Calculated properties

## hexagonal Sc2Zr10Ga4C7Br (P6_3/mmc)
r²SCAN results
net magnetic moment: 0.0 μB per atom

## Ba4CuNiTi2O12 (Cm)
r²SCAN results
volume: 13 Å³ per atom